First-principles data

CaC2-type barium dioxide by PBE → hole effective mass m_h* harmonically averaged over directions 2.898 m_e
Mg2TiGeO6 (R3), +1.2% biaxial strain in the (0001) plane by PBEsol → ΔE vs. the undeformed cell 3.378 meV/atom, average in-plane stress (tensile positive) 4.816 GPa
Al6Se7 (P2_1/m, no. 11) by PBE → min. Se–1NN distance 2.483 Å, first-shell Se bond distance (max.) 2.744 Å
Sn2Pb2Se3Te (P4/mmm) by r²SCAN → formation energy from the elements -0.46 eV atom⁻¹
ordered Ta0.5Nb0.5N (P3m1, no. 156) by MACE-MPA-0 (machine-learned potential) → G_H 42.80 GPa, modulus of elasticity (Hill average) 120.8 GPa, C11 280.7 GPa, C12 198.7 GPa, C13 195.8 GPa, C33 301.9 GPa
Rb2Ca2AsSb (P4mm) by PBEsol → lowest zone-centre optic mode frequency (negative when imaginary) 41.61 cm^-1, ε_∞ (isotropic average) 6.154, long-wavelength refractive index n_∞ averaged over polarisation directions 2.481
HF (Cmc21) by PET-MAD-S 1.6+D3(BJ) (machine-learned potential) (remark: doubtful: it relaxed to a cell whose proportions differ from the given one's by over 8%) → V/N 8.5 Å^3/atom
BaFe12B6 (R-3m, no. 166) by PBE → V/N 10.8 Å^3/atom
Nb5S4 (I4/m) by GFN1-xTB (tight binding) → average DOS within approximately ±0.2 eV of the Fermi level 1.138 states/eV per atom, G_H 31.58 GPa, modulus of elasticity (Hill average) 81.20 GPa, C11 95.12 GPa, C12 43.30 GPa, C13 45.30 GPa
zinc-blende cadmium monosulfide by GLLB-SC → hole effective mass m_h* harmonically averaged over directions 0.378 m_e [measured: CdS (wurtzite, zincblende): hole mass 0.8 m_e (300 K)]
Si2COS (Cc, no. 9) by PBEsol → hole effective mass m_h* harmonically averaged over directions 1.634 m_e
BeEu3Pd8 (P63/mmc) by PBE+U → largest on-site spin moment 6.740 μB
K2FeS2O6 (C2/m, no. 12) by r²SCAN → net spin moment 0.00 μ_B/atom
HfNbO4 (Pc, no. 7) by SevenNet-l3i5 (machine-learned potential) → formation energy from the elements -2.89 eV atom⁻¹
Li2N2S3O3 (C2, no. 5), [100] axis strained uniaxially by +2% by PBE+D3 → ΔE vs. the undeformed cell 0.900 meV/atom, uniaxial stress σ (positive in tension) 1.049 GPa
SnGeSi2O8 (P1, no. 1), [001] axis strained uniaxially by +1.6% by PBE → ΔE vs. the undeformed cell 1.179 meV/atom, uniaxial stress σ (positive in tension) 1.534 GPa
tetragonal BaTiO3 (P4mm) by LDA → lattice parameter a 3.943 Å, cell length c 3.994 Å, mass per unit volume 6.235 g/cc, nearest-neighbor distance averaged over all atoms 2.088 Å, minimum nearest-neighbour distance for Ti 1.861 Å [measured: a = 3.99 Å, density 6.02 g/cm³ (300 K)]
TaNb2 (Fmmm), -2.4% biaxial strain in the (001) plane, other dimensions held by PBE → nearest-neighbor distance averaged over all atoms 2.805 Å, min. Nb–1NN distance 2.805 Å, first-shell Nb bond distance (max.) 2.848 Å
K2NiCl4 (P4/mmm, no. 123) by r2SCAN+rVV10 → calculated minimum direct band gap 0.974 eV
HgZn3S2Se2 (P3m1, no. 156) by PBEsol (remark: doubtful) → ε_∞ (isotropic average) 8.039, long-wavelength refractive index n_∞ averaged over polarisation directions 2.835
face-centered cubic iridium by PBE → bulk elastic modulus 350 GPa [measured: bulk modulus 355 GPa (fcc)]
HfZrNbGeO8 (I-4, no. 82) by MACE-MPA-0 (machine-learned potential) → V/N 11.0 Å^3/atom
HfNb2Fe2Al6 (Pmmn, no. 59) by PBE → net spin moment 0.31 μ_B/atom
strontium aluminum tantalate (R-3, no. 148) by PBE0 → calculated minimum direct band gap 5.935 eV
ordered HgS0.5Se0.5 (Cc, no. 9) by HSE06+D3(BJ) (remark: doubtful: it includes the strain energy of another functional's geometry) → total energy with respect to the Pmc21-ordered phase 2.514 meV/atom
Rh2O3(II)-type diindium trioxide by r2SCAN+D4 (remark: doubtful: it includes the strain energy of another functional's geometry) → formation energy from the elements -1.89 eV atom⁻¹ [measured: In2O3 (C-M2O3 type, Ia-3): formation enthalpy -926 kJ/mol (298 K)]
ordered In0.25Ga0.75P (R3m, no. 160), +1.6% (11-20) biaxial strain by PBE → calculated minimum direct band gap 0.806 eV
AgCuSe (Cmcm), +5.4% shear strain between [001] and [100] by MACE-MPA-0+D3(BJ) (machine-learned potential) (remark: without LO-TO splitting) → highest phonon wavenumber at q = 0 (without LO–TO splitting) 238 cm^-1
KSrZrNbO6 (F-43m, no. 216) by r²SCAN → lattice parameter a 8.154 Å, mass per unit volume 4.984 g/cc, nearest-neighbor distance averaged over all atoms 2.177 Å
HfVSi4 (Amm2, no. 38), external pressure of 10 GPa by PBEsol → calculated energy band gap 0.00 eV
NdFeNi4 (P-6m2), -1.2% uniaxial strain along [0001] by PBEsol → average DOS within approximately ±0.2 eV of the Fermi level 2.303 states/eV per atom, spin polarization near E_F 32.65 %, largest on-site spin moment 2.833 μB, ΔE vs. the undeformed cell -17.47 meV/atom, uniaxial stress σ (positive in tension) -2.953 GPa
BaSnHfTiO6 (F-43m, no. 216) by RPBE (remark: without LO-TO splitting) → highest phonon wavenumber at q = 0 (without LO–TO splitting) 758 cm^-1